polar dissociation of an isolated SiH2Br2 molecule to SiH2Br⁺ and Br⁻ by electron impact
functional: PBE0-D3(BJ)//ωB97X-D3(BJ)
remark: not checked against measurements
thermodynamic energy threshold E_thr at 0 K: 8.48 eV

elementary step SiCl2F* + * → SiCl2* + F* on TaSi2(10-12) with Si termination
functional: optB88-vdW//rev-vdW-DF2
remark: the same calculation in rev-vdW-DF2 missed its lab check; the saddle has no imaginary mode on a rigid slab
ETS − EIS, with the adsorbed reactant as initial state: 0.29 eV

amorphous In-Ga-Zn oxide (In:Ga:Zn = 5:1:6), Zn atom (bonded to 4 O; 3.58 Å from the defect) at an O vacancy holding one H (charge +1; as H on metal; the missing O was bonded to 1 In, 1 Ga and 1 Zn; nearest metals Ga at 1.8 Å, In at 2.0 Å, Zn at 2.8 Å, In at 3.4 Å and Zn at 3.7 Å)
functional: DFT (r2SCAN)
remark: not checked against measurements; a learned potential made the glass; without the cell's charged background, about 0.2 eV higher per unit of positive charge; with the core hole its sign may differ
initial-state ΔBE(Zn 1s) vs. the Zn mean in the defect-free film: 0.21 eV
defect-induced initial-state shift in the Zn 1s binding energy of the same atom: 0.02 eV

hexagonal Laves phase YOs2, crystal structure from r2SCAN
functional: r2SCAN + Boltzmann transport with a constant mean free path
remark: this method missed its lab check; a component's sign depends on the scattering that is assumed
ordinary low-field Hall coefficient RH for B ∥ a at 295 K (negative for electrons): 1.04 ×10⁻¹⁰ m³/C
ordinary weak-field Hall coefficient at 295 K with the field along the c axis (negative for electron-like carriers): 1.89 ×10⁻¹⁰ m³/C
ordinary ⟨RH⟩ (295 K, B → 0, orientation average): 1.32 ×10⁻¹⁰ m³/C

Si0.5Ge0.5(100)-(2×1), with one H on each dimer atom, after replacing 6.5 H per nm² by Cl, 1.23 nm² cell
functional: r2SCAN+rVV10
remark: one random arrangement of the alloy; this method missed its lab check on level shifts
vacuum level offset between the modified and unmodified surfaces (modified minus unmodified), referenced to the bulk-like region of the slab: 1.35 eV

a shorted capacitor of wurtzite Al0.67Sc0.33N (0001) between Al(111) electrodes, 8 cation planes thick, ordered alloy with zigzag chains of the rarer cation, fcc Al strained to fit the film, abrupt single-domain model, with 1/3 O added for each outermost cation at its top interface, polarized away from the top interface
functional: LDA on r2SCAN+rVV10 geometries
remark: not checked against measurements; an electrode reconstructed
out-of-plane electric field in the film (negative when opposite to the polarization): -4.7 MV/cm

gas-phase dissociative ionization e⁻ + Ti(NMe2)2(OH) → Ti(NMe2)2 + OH⁺ + 2 e⁻
functional: B2GP-PLYP-D3(BJ)//ωB97X-D3(BJ)
remark: not checked against measurements
thermodynamic energy threshold E_thr at 0 K: 18.24 eV

gaseous Zr(OMe)⁻, triplet, anion of: methoxozirconium
functional: PBE0-D3(BJ)//ωB97X-D3(BJ)
remark: the singlet is spin-contaminated, so the true gap is probably about twice this
triplet-to-singlet electronic energy change: 0.26 eV

single-layer SnS sheet with the SnS-type lattice, under -2% biaxial strain, relaxed from a polar initial structure
functional: DFT (PBEsol)
remark: not checked against measurements; it has no polar well
calculated Eg: 1.14 eV

subsurface interstitial N under the Al/Sc-terminated Al3Sc(111) surface, 1.1 N atoms/nm², most stable site up to 2.15 Å deep
functional: rev-vdW-DF2
maximum displacement of the host atoms: 0.12 Å
host deformation energy: 0.11 eV

gas-phase reaction Ru(chd)(CO)3 → Ru(CO)3 + chd, chd: 1,3-cyclohexadiene
functional: r2SCAN-D4//PBE0-D3(BJ)
remark: not checked against measurements
reaction enthalpy ΔrH at T = 298 K: 269.3 kJ/mol

the aqueous equilibrium [Cu(H2O)4]⁺ + CH3O3S⁻ ⇌ [Cu(CH3O3S)(H2O)3] + H2O, ligand, in any protonation state: methanesulfonate
functional: ωB97M-V/SMD//B3LYP-D4 with 12 explicit outer waters plus a DLPNO-CCSD(T) correction found without them
remark: the same calculation in ωB97M-V/SMD missed its lab check; the method's mean absolute error on like measurements is 2.3 log units
common logarithm of the equilibrium binding constant at 25 °C: 0.2